Computed values

Compound & Symmetry & Case & Method & Remark & Result \\
\hline
ordered Hf$_{0.5}$Zr$_{0.5}$O$_{2}$ & Pc, #7 & carbon-hydrogen pair ($\mathrm{C_{O}}$–$\mathrm{H_{i}}$), polar orthorhombic phase, Hf and Zr in alternate (001) planes, charge -3, on the O site with 2 Hf at 2.13 to 2.25 Å and 2 Zr at 2.13 to 2.26 Å, atom: Hf with 1 H at 2.03 Å, 1 C at 2.10 Å and 6 O at 2.11 to 2.50 Å, 2.0 Å from the defect & r²SCAN & - & Hf Bader charge q (ground state) 2.44 e; Δq$_{Bader}$(Hf) relative to the pristine bulk -0.22 e \\
zinc-blende SiGe & F-43m & Hg on Si's site, an ordered alloy, net spin 1 μB at charge -1 and 0 μB at charge -2 & HSE06 + one-dimensional multiphonon theory & the carrier changes its orbital on the way; other routes probably dominate; such values missed their lab check badly, and real capture can be far faster & direct multiphonon-emission cross section for conduction-band electron capture at room temperature, q = -1 6.9e-21 cm²; direct multiphonon-emission cross section for conduction-band electron capture at 150 K, q = -1 6e-23 cm²; direct multiphonon-emission cross section for conduction-band electron capture at 450 K, q = -1 5.9e-20 cm²; electron trapping coefficient at room temperature via direct multiphonon emission, trap charge state -1 prior to capture 1.4e-13 cm³/s; E$_{a}$ of the electron capture cross section around 300 K, defect initially in charge state -1 0.16 eV \\
Al_Hf substitution in the TaN(001)/amorphous HfO$_{2}$/TaN(001) sandwich containing 4.8 extra O per nm² & - & 9.7 Å from the electrode's outer plane at interface 1, in the amorphous HfO2, at a site bonded to 7 O, 8.0×10¹³ per cm² & LAK & one site in one model; includes a wider rearrangement of the stack; not checked against measurements & ΔH$_{f}$ at the electrode Fermi level vs. fcc Al and hcp Hf 0.25 eV \\
H$_{2}$(ads) → 2 H(ads) on Ru(10$\bar{1}$5) & - & - & r2SCAN+rVV10//rev-vdW-DF2 & the same calculation in rev-vdW-DF2 missed its lab check; it probably has a faster way to split & forward barrier E$_{a}$,fwd, referenced to the adsorbed reactant 0.07 eV; saddle-point energy with respect to the gaseous reactant -0.69 eV \\
α-quartz SiO2 & P3221 & Al on Si's site next to interstitial H, charge -1, spin 1/2, about C1 symmetry, nucleus: Si with 4 O at 1.57 to 1.63 Å, 3.52 Å from the atom with the most spin & PBEsol on HSE06 geometries & this charge is never the stable one; the isotropic part lacks core polarization & isotropic HFCC of ²⁹Si -8.31 MHz; ²⁹Si anisotropic hyperfine parameter b (with A∥ = a + 2b) -0.82 MHz \\
4H-CSi & P6$_{3}$mc, #186 & manganese-on-silicon substitution ($\mathrm{Mn_{Si}}$), 4H polytype, quasi-cubic (k) Si site, charge +1, 2 unpaired electrons, no free-carrier scattering, 1e20 defects/cm³ & HSE06 (partly with r2SCAN force constants) + T-matrix and Boltzmann transport & the same calculation in r2SCAN missed its lab check on dopants that give free carriers; the defect's scattering is probably a little low; leaves out scattering by the defect's spin or reorientation; from a small supercell, whose images affect the defect strongly & mean phonon-defect scattering rate at 2 THz (force-constant perturbation only) 0.10 ns⁻¹; mean phonon-defect scattering rate at 3 THz (force-constant perturbation only) 0.53 ns⁻¹; mean phonon-defect scattering rate at 4 THz (force-constant perturbation only) 1.7 ns⁻¹; mean phonon-defect scattering rate at 6 THz (force-constant perturbation only) 11 ns⁻¹; mean phonon-defect scattering rate at 8 THz (force-constant perturbation only) 77 ns⁻¹; mean phonon-defect scattering rate at 12 THz (force-constant perturbation only) 50 ns⁻¹ \\
bare molybdenum(110) & - & HfI4 adsorbed, 1.12 nm² cell & r2SCAN+rVV10 & - & Δμ$_{z}$ of the cell on adsorption, with z along the outward normal and positive meaning positive end outward 0.53 e Å; work function change ΔΦ on adsorption -0.91 eV; ΔE$_{ZPE}$ of adsorption 0.01 eV; harmonic entropy change of adsorption, ΔS$_{ads}$(250 °C, 1 bar) -190 J/(mol K) \\
reaction Al(acac)(CH3)2* → Al(acac)(CH3)* + CH3* on Al/Rh-terminated RhAl(110) & - & acac: acetylacetonate & r2SCAN+rVV10//rev-vdW-DF2 & the same calculation in rev-vdW-DF2 missed its lab check; the saddle has no imaginary mode on a rigid slab; an earlier saddle may be higher & forward barrier E$_{a}$,fwd, referenced to the adsorbed reactant 0.09 eV; saddle-point energy with respect to the gaseous reactant -1.76 eV \\
H–Si(111) (one Si–H bond per top-layer atom) & - & F atom (bonded to Si of the surface; one of 2 alike) of reacted F2 (split into 2 × F (on Si)), coverage 0.87 per nm² & HSE06 ΔSCF on r2SCAN+rVV10 geometries & not checked against measurements; other products may be lower & F 1s core-electron binding energy shift (ΔCEBE) relative to F bound to F in an isolated F$_{2}$ molecule -6.62 eV \\
reaction of [Ni(H$_{2}$O)$_{6}$]²⁺ with C$_{4}$H$_{2}$O$_{4}$²⁻ in water to give [Ni(C$_{4}$H$_{2}$O$_{4}$)(H$_{2}$O)$_{5}$] and H$_{2}$O & - & ligand, in any protonation state: maleate & ωB97M-V/SMD//B3LYP-D4 with no outer waters & this method missed its lab check; the method's mean absolute error on like measurements is 8.1 log units & log10 of the association constant at 25 °C 12.2; ΔG°_rxn(25 °C) -69.6 kJ mol⁻¹ \\
adsorbed TiCl$_{4}$ on bare Ni(111) & - & coverage 1.20 per nm², intact & vdW-DF2 & at best metastable, as a reacted form is lower in r2SCAN+rVV10 & shortest Ti-Ni bond length between adsorbate and surface 2.21 Å \\
CH$_{3}$N* → CH$_{3}$* + N* on Si/Ti-terminated Ti$_{5}$Si$_{3}$(0001) & - & - & harmonic transition-state theory on rev-vdW-DF2 & this method missed its lab check on barriers; the program warned about an electronic state & log₁₀ of the forward rate constant k$_{f}$ (s⁻¹) at 200 °C -0.2; log₁₀ of the forward rate constant k$_{f}$ (s⁻¹) at 300 °C 2.3; log₁₀ of the forward rate constant k$_{f}$ (s⁻¹) at 400 °C 4.0; log10 of the reverse rate constant in s⁻¹ at 300 °C, per site at unit coverages -9.8 \\
bixbyite In$_{2}$O$_{3}$ & Ia$\bar{3}$, #206 & gold-on-indium substitution ($\mathrm{Au_{In}}$), S6-symmetric In site, charge +2, no free-carrier scattering & HSE06 (partly with r2SCAN force constants) + T-matrix and Boltzmann transport & the same calculation in r2SCAN missed its lab check on dopants that give free carriers; the defect's scattering is probably a little low & defect concentration n$_{d}$ that lowers κ$_{L}$ by 10% at room temperature 1.2e+20 per cm³ \\
tetragonal O$_{3}$PbTi & - & aluminum-on-lead substitution ($\mathrm{Al_{Pb}}$), with the pure elements as reservoirs & r2SCAN with HSE06 band edges & not checked against measurements & E$_{form}$ (E$_{F}$ at midgap) -2.60 eV; stable charge state q at midgap E$_{F}$ 1 e \\
S at the coincidence interface of Mo(110) with Ru(0001) & - & substituting on the most open Mo site, one solute atom per 1.05 nm², matched at 15:16 surface cells, rotated by 24.7°, Ru strained by 3% and 0.9% & r²SCAN & not checked against measurements; an idealized interface, with no sites tried inside the Ru & solute binding energy relative to a substitutional site in bulk Mo, negative if bound -1.31 eV \\
gaseous SiMe(OEt) & - & name: ethoxo(methyl)silicon & ωB97M-V//ωB97X-D3(BJ) & more diffuse functions might bind the anion more; the ion is at best metastable & weight of Si-centered 3p orbitals in the relaxed anion's excess-electron orbital 84 %; weight of O-centered 2p orbitals in the relaxed anion's excess-electron orbital 7 %; fraction of the excess-electron orbital not spanned by the occupied free-atom shells at the anion equilibrium geometry 6 %; root-mean-square radius of the excess electron's orbital at the optimized anion geometry 2.3 Å \\
splitting of chemisorbed SiH$_{2}$F into adsorbed SiH$_{2}$ and a fluorine adatom on Si-terminated Mo$_{3}$Si(110) & - & - & harmonic transition-state theory on r2SCAN+rVV10//rev-vdW-DF2 & the same calculation in rev-vdW-DF2 missed its lab check on barriers & log₁₀ of the forward rate constant k$_{f}$ (s⁻¹) at 200 °C 8.8; log₁₀ of the forward rate constant k$_{f}$ (s⁻¹) at 300 °C 9.4; log₁₀ of the forward rate constant k$_{f}$ (s⁻¹) at 400 °C 9.9; log10 of the reverse rate constant in s⁻¹ at 300 °C, per site at unit coverages 9.4 \\
amorphous In-Ga-Zn oxide (In:Ga:Zn = 1:1:2) & - & In atom (bonded to 6 O; 3.69 Å from the defect) at interstitial H (charge +1; as a hydroxyl; nearest metals Ga at 2.4 Å, Zn at 2.6 Å, Zn at 2.8 Å, Ga at 2.8 Å and In at 3.0 Å) & LAK on r2SCAN geometries & such values missed their lab check, which had only other elements; a learned potential made the glass & C_Q(¹¹⁵In) 106 MHz \\
wurtzite AlN with Mg on 16.7% of the cation sites and Sn on 16.7% of the cation sites & - & stress-free, one quasi-random Al32Mg8Sn8N48 cell & HSE & - & basal-plane static dielectric constant at fixed strain 8.56; κ$_{33}$ (static, fixed strain) 10.08 \\
bare (0001) face of beta-Si$_{3}$N$_{4}$ & - & O atom (bonded to 2 Si of the surface) of adsorbed atomic O, coverage 0.67 per nm² & r2SCAN ΔSCF on r2SCAN+rVV10 geometries & its lab check passed, but had no case like this; the surface is metastable, as it has a lower form; a bond of the surface opens & O 1s BE (vs. E$_{vac}$ of the adsorbate-free surface, one-point calibration to experiment) 537.25 eV \\
beta-Ga$_{2}$O$_{3}$ & C2/m, #12 & hafnium-on-gallium substitution ($\mathrm{Hf_{Ga}}$), octahedral Ga site, charge +1 & r²SCAN & - & Hf self-force constant along the softest principal axis 20.4 eV/Å²; intermediate principal on-site spring constant k$_{mid}$ of hafnium 26.3 eV/Å²; Hf self-force constant along the stiffest principal axis 29.8 eV/Å² \\
bare TiN(100) & - & reaction [C4H9O3P]H* + HfCl4 → [C4H9O3P]HfCl3* + HCl at a full inhibitor layer of butylphosphonic acid (bound by BuPO3H2 → PC4H10O3* + ½ H2; 5.6 per nm²), 1.78 nm² cell, gas at 10 Pa & transition-state theory on optB88-vdW//r2SCAN+rVV10 & not checked against measurements; from a constrained structure, not a true saddle; its electronic state is in doubt; the final products' energy is unknown; with estimated vibrations & log10(net TOF / s⁻¹) at 150 °C, without competing reactions -57.1; log10(net TOF / s⁻¹) at 250 °C, without competing reactions -46.4; log10(net TOF / s⁻¹) at 350 °C, without competing reactions -39.1 \\
wurtzite BeO & P6$_{3}$mc, #186 & boron-hydrogen pair ($\mathrm{B_{Be}}$–$\mathrm{H_{i}}$), charge -2, C1 symmetry & r²SCAN & - & boron–hydrogen bond distance in the defect center 1.135 Å; total spin magnetic moment 0 μ_B \\
In-Zn-O in the amorphous phase (In:Zn at. ratio 1:3) & - & In atom (bonded to 5 O at 2.03 to 2.24 Å), defect-free, quenched sample 3 & HSE06 on r2SCAN geometries & such values missed their lab check, which had only other elements; a learned potential made the glass & C_Q(¹¹⁵In) 118 MHz \\